First-principles data

We ran HSE06 hybrid DFT on a Si vacancy with added 2 H near the interface of pseudomorphic Si0.75Ge0.25 on Si(001) (at a depth of 3.4 Å in the Si0.75Ge0.25 from interface 1) (remark: one site in one model) and found that its net spin polarization N↑ − N↓ in charge state -1 is 1 μ_B and its maximum on-site spin moment from Hirshfeld partitioning, on Si, charge state -1 is 0.22 μ_B.

When the C interstitial near the SiO2/4H-SiC(1-100) interface (in a-SiO2, 0.6 Å from interface 2, nearest neighbours 1 O + 1 Si (q = +2) and 3 Si (q = -2)) is calculated with HSE06 hybrid DFT (remark: one site in one model), the net spin polarization N↑ − N↓ in charge state +2 is 0.00 μ_B, the shortest bond length of the C atom, to O, charge state +2 is 1.112 Å and the IAO charge of the C atom, charge state +2 is 0.34 e.

When an N vacancy with added H near the interface of SiO2 on the polar faces of GaN (1.3 Å into the GaN from interface 1, the Ga face, (0001), of GaN against SiO2) is calculated with HSE06 hybrid DFT (remark: one site in one model; the passivant doesn't stay bonded at the defect), the net spin polarization N↑ − N↓ in charge state -2 is 0.00 μ_B, the shortest bond length of the H atom, to N, charge state -2 is 1.022 Å and the IAO charge of the H atom, charge state -2 is 0.31 e.

We ran HSE06 hybrid DFT on V_O near the a-ZrO2/a-Al2O3 interface (0.0 Å from interface 1 in a-Al2O3, coordinated by 2 Al and 1 Zr) (remark: one site in one model) and found that its net spin polarization N↑ − N↓ in charge state +2 is 0.00 μ_B and its smallest Al-Al interatomic distance across the vacant site (charge state +2) is 3.45 Å.

We ran HSE06 hybrid DFT on hydrogen interstitial close to the amorphous La2O3/amorphous HfO2 interface (host a-HfO2, depth from interface 1: 2.6 Å, bonded neighbors: 1 O at q = +1, 1 Hf and 2 La at q = -1) (remark: one site in one model; its depth differs with its charge) and found that its net spin polarization N↑ − N↓ in charge state -1 is 0.00 μ_B, its shortest bond length of the H atom, to Hf, charge state -1 is 2.073 Å and its IAO charge of the H atom, charge state -1 is -0.28 e.

When the F-decorated O vacancy close to the interface of Al2O3 on Ge(001) (0.4 Å into amorphous Al2O3 from interface 1, the upper Ge(001) face against Al2O3) is calculated with HSE06 hybrid DFT (remark: one site in one model), the net spin polarization N↑ − N↓ in charge state -3 is 0.00 μ_B, the shortest bond length of the F atom, to Al, charge state -3 is 1.699 Å and the IAO charge of the F atom, charge state -3 is -0.59 e.

When a normal Si–Si bond carrying 2 additional H atoms close to the interface of Si4O5N2 on Si(001) (depth in a-Si4O5N2 = 0.1 Å, relative to interface 2) is calculated with HSE06 hybrid DFT (remark: one site in one model; the passivant doesn't stay bonded at the defect; the defect moves or rebonds away from this site), the net spin polarization N↑ − N↓ in charge state +2 is 0.00 μ_B.

We ran HSE06 hybrid DFT on a Si dangling bond (backed by two Si and one Ge) with N in place of the Si near the interface of SiO2 on Si0.5Ge0.5(001) strained to Si (at a depth of 0.8 Å in the Si0.5Ge0.5 from interface 2) (remark: one site in one model) and found that its net spin polarization N↑ − N↓ in charge state 0 is 0.00 μ_B, its shortest bond length of the N atom, to Si, charge state 0 is 1.818 Å and its IAO charge of the N atom, charge state 0 is -0.93 e.

When an O vacancy near the interface of amorphous Al2O3 on monolayer MoS2 (5.2 Å into the amorphous Al2O3 from interface 1, at a site bonded to 3 Al) is calculated with HSE06+D3(BJ) (remark: one site in one model), the net spin polarization N↑ − N↓ in charge state 0 is 0.00 μ_B and the smallest Al-Al interatomic distance across the vacant site (charge state 0) is 2.64 Å.

We ran HSE06 hybrid DFT on O interstitial near SiO2 on both polar faces of Al0.25Ga0.75N (5.7 Å into the amorphous SiO2 from interface 2, the N face, (000-1), of Al0.25Ga0.75N against SiO2, bonded to 1 O + 1 Si at charge +1, bonded to 1 Ga + 1 Si at charge -2) (remark: one site in one model) and found that its net spin polarization N↑ − N↓ in charge state 0 is 0.00 μ_B, its nearest-neighbor distance of the O atom, to O, charge state 0 is 1.443 Å and its IAO charge of the O atom, charge state 0 is -0.51 e.

When an O vacancy with 2 N in place of 2 O beside it near the interface of orthorhombic HfO2(100) on amorphous SiO2 (0.7 Å beyond interface 1, inside orthorhombic HfO2) is calculated with HSE06 hybrid DFT (remark: one site in one model; involves a charge at which two N have bonded as N2 or its anion), the net spin polarization N↑ − N↓ in charge state +5 is 1 μ_B and the maximum on-site spin moment from Hirshfeld partitioning, on N, charge state +5 is 0.38 μ_B.

When a Zn vacancy with added H near the interface of amorphous Al2O3 on ZnO(11-20) (at a depth of 2.3 Å in the ZnO from interface 1) is calculated with HSE06 hybrid DFT (remark: one site in one model), the net spin polarization N↑ − N↓ in charge state -1 is 0.00 μ_B, the shortest bond length of the H atom, to O, charge state -1 is 0.976 Å and the IAO charge of the H atom, charge state -1 is 0.40 e.

When C on Se's site beside a vacancy of Se in the same plane in free-standing monolayer 2H-MoSe2 is calculated with HSE06 hybrid DFT (remark: may be a broken-symmetry spin state; such sites, shapes and spins missed their lab check), the total spin magnetization for charge state -2 is 0.0 μ_B.

We ran HSE06 hybrid DFT on Zn_Hf near the a-HfO2/a-In3GaZn2O8 interface (z = 0.9 Å into a-HfO2 (z = 0 at interface 2), bonding neighbors: 8 O) (remark: one site in one model) and found that its net spin polarization N↑ − N↓ in charge state -2 is 0.00 μ_B, its shortest bond length of the Zn atom, to O, charge state -2 is 1.975 Å and its IAO charge of the Zn atom, charge state -2 is 1.52 e.

We ran HSE06 hybrid DFT on a regular Ge-Ge bond near the interface of GeO2 on Ge(001) after nitridation of the GeO2, with 2 H atoms added (at a depth of 1.1 Å in the Ge from interface 2) (remark: one site in one model; the passivant doesn't stay bonded at the defect; its depth differs with its charge) and found that its net spin polarization N↑ − N↓ in charge state +3 is 1 μ_B and its maximum on-site spin moment from Hirshfeld partitioning, on Ge, charge state +3 is 0.41 μ_B.

We ran HSE06 hybrid DFT on an As vacancy decorated with 2 H atoms in the interfacial region of Al2O3 on cation-terminated In0.5Ga0.5As(001) (depth 2.0 Å in In0.5Ga0.5As from interface 1, upper cation-terminated In0.5Ga0.5As(001)/Al2O3 interface) (remark: one site in one model; the passivant doesn't stay bonded at the defect; its depth differs with its charge) and found that its net spin polarization N↑ − N↓ in charge state +3 is 0.00 μ_B.

We ran r2SCAN+rVV10 on one H atom on a free-standing trigonal prismatic (1H) WSe2 monolayer with one top-plane Se atom removed (at the maximum of the minimum-energy path through the sheet) (remark: the highest hop lies on one face, not in the crossing) and found that its total magnetization is 1 μ_B.

When one Br atom on free-standing monolayer h-BN with a vacancy cluster of one B and its three nearest neighbours (at its landing site) is calculated with RPBE-D3(0) on r2SCAN+rVV10 geometries, the total magnetization is 1 μ_B.

We ran HSE06 hybrid DFT on interstitial Si near the interface of HfO2/SiO2 on Si(001) (1.3 Å into the amorphous HfO2 from interface 2, the first interface of SiO2 with HfO2, bonded to 1 Hf + 3 O at charge +2, bonded to 3 O + 1 Si at charge 0) (remark: one site in one model; its depth differs with its charge) and found that its net spin polarization N↑ − N↓ in charge state +1 is 1 μ_B, its shortest bond length of the Si atom, to O, charge state +1 is 1.629 Å, its IAO charge of the Si atom, charge state +1 is 1.03 e and its maximum on-site spin moment from Hirshfeld partitioning, on Hf, charge state +1 is 0.36 μ_B.

We ran rev-vdW-DF2 on r2SCAN+rVV10 geometries on P/1H-WS2 (one P atom, pristine free-standing monolayer) (at its landing site) and found that its total magnetization is 1 μ_B.

When a Si dangling bond (backed by two Si and one O) with added F near the interface of SiO2 on Si0.75Ge0.25(001) strained to Si (at a depth of 0.8 Å in the Si0.75Ge0.25 from interface 2) is calculated with HSE06 hybrid DFT (remark: one site in one model), the net spin polarization N↑ − N↓ in charge state 0 is 0.00 μ_B, the shortest bond length of the F atom, to Si, charge state 0 is 1.595 Å and the IAO charge of the F atom, charge state 0 is -0.54 e.

We ran HSE06 hybrid DFT on OH on Sb's site in free-standing monolayer antimonene (buckled honeycomb) (remark: such sites, shapes and spins missed their lab check) and found that its total spin magnetization for charge state +1 is 1 μ_B, its total spin magnetization for charge state 0 is 0.0 μ_B and its total spin magnetization for charge state -1 is 1 μ_B.

We ran HSE06 hybrid DFT on an O vacancy with added NH near the interface of amorphous HfO2 on amorphous Al2O3 (0.1 Å into the amorphous Al2O3 from interface 1) (remark: one site in one model; the passivant doesn't stay bonded at the defect) and found that its net spin polarization N↑ − N↓ in charge state +4 is 0.00 μ_B.

When an O vacancy with 2 N in place of 2 O beside it near the interface of orthorhombic Hf0.5Zr0.5O2(100) on amorphous Al2O3 (depth in a-Al2O3 = 0.0 Å, relative to interface 1) is calculated with HSE06 hybrid DFT (remark: one site in one model; involves a charge at which two N have bonded as N2 or its anion), the net spin polarization N↑ − N↓ in charge state +4 is 0.00 μ_B.